Compound  Symmetry  Method  Atomic volume [A^3/atom]
Pd5Al  C2/m, no. 12  PET-MAD-S 1.6 (machine-learned potential)  14.6
Tl2BiAsTe4  P2/m  r2SCAN  33.5